Computed values

- rhombohedral Ba3 Er4 O9 (#146): hybrid DFT (HSE06) crystallographic density D_x 7.70 g/cm³, signed distance to the hull of all other phases (positive above) -2 meV/atom
- cubic Hf4 In1 S8 (#216): DFT-PBE crystallographic density D_x 6.00 g/cm³, signed distance to the hull of all other phases (positive above) 102 meV/atom, E_coh 5.39 eV atom⁻¹, DOS at E_F 0.54 per eV per atom
- K3La3Sb4 (I-43d): r²SCAN+rVV10 crystallographic density D_x 4.16 g/cm³, signed distance to the hull of all other phases (positive above) 465 meV/atom, E_coh 3.33 eV atom⁻¹
- HfZrNiP (P21/m): DFT (r2SCAN) crystallographic density D_x 9.10 g/cm³, signed distance to the hull of all other phases (positive above) -14 meV/atom, E_coh 6.10 eV atom⁻¹, DOS at E_F 0.47 per eV per atom
- trigonal Ba1 Mg2 Sb2 (#164): r²SCAN+rVV10 crystallographic density D_x 4.44 g/cm³, signed distance to the hull of all other phases (positive above) -112 meV/atom, E_coh 3.25 eV atom⁻¹; vs expt.: density = 4.47 g/cm³ (Al2CaSi2 type, X-ray density)
- tetragonal uranium sesquioxide (#115): DFT (r2SCAN) crystallographic density D_x 11.98 g/cm³, E_coh 7.02 eV atom⁻¹
- orthorhombic lithium iron(III) oxide (#58): r²SCAN+U crystallographic density D_x 4.52 g/cm³; vs expt.: LiFeO2 (cubic, Fm-3m): density = 4.368 g/cm³ (single crystal)
- monoclinic F1 H1 Mg1 O4 S1 (#9): r²SCAN+rVV10 crystallographic density D_x 2.71 g/cm³, signed distance to the hull of all other phases (positive above) 13 meV/atom, E_coh 4.52 eV atom⁻¹
- orthorhombic Cu1 F1 O1 Tl1 (#24): r²SCAN+rVV10 crystallographic density D_x 8.15 g/cm³, signed distance to the hull of all other phases (positive above) 282 meV/atom, E_coh 3.62 eV atom⁻¹, DOS at E_F 0.29 per eV per atom
- primitive tetragonal erbium rhodium boride: DFT-PBE crystallographic density D_x 9.83 g/cm³, signed distance to the hull of all other phases (positive above) 9 meV/atom, DOS at E_F 0.49 per eV per atom
- trigonal B1 Pt9 (#162): DFT (r2SCAN) crystallographic density D_x 20.01 g/cm³, signed distance to the hull of all other phases (positive above) 31 meV/atom, E_coh 5.79 eV atom⁻¹, DOS at E_F 1.15 per eV per atom
- tetragonal nickel antimonate (#136): r²SCAN+U crystallographic density D_x 6.58 g/cm³, signed distance to the hull of all other phases (positive above) -163 meV/atom
- tetragonal Bi1 Br1 O2 Pd1 (#107): r²SCAN+rVV10 crystallographic density D_x 7.99 g/cm³, signed distance to the hull of all other phases (positive above) 184 meV/atom, E_coh 3.65 eV atom⁻¹
- hexagonal thorium disulfide (#186): r²SCAN+rVV10 crystallographic density D_x 5.73 g/cm³, signed distance to the hull of all other phases (positive above) 192 meV/atom, E_coh 6.31 eV atom⁻¹; vs expt.: ThS2 (Pnma): density = 7.36 g/cm³ (theoretical density), cohesive energy = 6.15 eV per atom (heats of formation)
- tetragonal Mn5 P1 Si2 (#140): DFT (r2SCAN) crystallographic density D_x 5.94 g/cm³, signed distance to the hull of all other phases (positive above) 86 meV/atom, E_coh 3.96 eV atom⁻¹, DOS at E_F 0.37 per eV per atom
- tetragonal H1 La1 P1 Rh1 (#109): DFT (r2SCAN) crystallographic density D_x 7.20 g/cm³, E_coh 4.87 eV atom⁻¹, DOS at E_F 0.425 per eV per atom
- orthorhombic F7 K1 Ni1 Zr1 (#63): r²SCAN+U crystallographic density D_x 3.78 g/cm³, signed distance to the hull of all other phases (positive above) 42 meV/atom
- NiO(OH) (Cmc21): DFT (r2SCAN) crystallographic density D_x 4.65 g/cm³, E_coh 4.20 eV atom⁻¹; vs expt.: NiO(OH) (β): density = 4.6 g/cm³
- tetragonal Be1 La1 Pt1 (#109): DFT (r2SCAN) crystallographic density D_x 9.27 g/cm³, DOS at E_F 0.676 per eV per atom
- orthorhombic lithium orthogermanate (#63): r²SCAN+rVV10 crystallographic density D_x 3.22 g/cm³, signed distance to the hull of all other phases (positive above) -33 meV/atom, E_coh 4.62 eV atom⁻¹
- Mn(HCO3)2 (Pbca): r²SCAN+U+rVV10 crystallographic density D_x 2.78 g/cm³, signed distance to the hull of all other phases (positive above) 10 meV/atom
- tetragonal Hf1 O6 Pt1 Sr2 (#87): DFT (r2SCAN) crystallographic density D_x 8.27 g/cm³, signed distance to the hull of all other phases (positive above) -14 meV/atom, E_coh 5.97 eV atom⁻¹
- hexagonal Bi1 Ca1 Cu1 (#186): DFT-PBE crystallographic density D_x 7.08 g/cm³, signed distance to the hull of all other phases (positive above) 39 meV/atom, E_coh 3.14 eV atom⁻¹, DOS at E_F 0.05 per eV per atom
- tetragonal Cr1 Mn1 O6 Sr2 (#139): r²SCAN+U crystallographic density D_x 5.68 g/cm³
- hexagonal Os3 Si2 Y1 (#191): DFT (r2SCAN) crystallographic density D_x 12.25 g/cm³, signed distance to the hull of all other phases (positive above) 185 meV/atom, E_coh 6.77 eV atom⁻¹, DOS at E_F 0.71 per eV per atom
- Pa3O5Cl5 (Amm2): r²SCAN+rVV10 crystallographic density D_x 5.52 g/cm³, signed distance to the hull of all other phases (positive above) 110 meV/atom, E_coh 6.20 eV atom⁻¹
- monoclinic Na2 S2 Se1 Sn1 (#9): DFT (r2SCAN) crystallographic density D_x 3.28 g/cm³, signed distance to the hull of all other phases (positive above) 59 meV/atom, E_coh 3.25 eV atom⁻¹
- Ba4CoO5 (Cmcm): r²SCAN+U crystallographic density D_x 5.92 g/cm³
- tetragonal Gd5 Na1 S8 (#82): DFT-PBE crystallographic density D_x 5.92 g/cm³, E_coh 5.15 eV atom⁻¹
- NaPF6 (I4/m): DFT (r2SCAN) crystallographic density D_x 2.48 g/cm³, signed distance to the hull of all other phases (positive above) 6 meV/atom, E_coh 4.17 eV atom⁻¹; vs expt.: NaPF6 (Fm-3m): density = 2.369 g/cm³ (298 K)
- NaHgCl3 (I-4m2): r²SCAN+rVV10 crystallographic density D_x 4.03 g/cm³, E_coh 2.43 eV atom⁻¹
- rhombohedral Cr1 H1 Li3 O5 (#160): r²SCAN+rVV10 crystallographic density D_x 2.01 g/cm³, signed distance to the hull of all other phases (positive above) 12 meV/atom, E_coh 4.52 eV atom⁻¹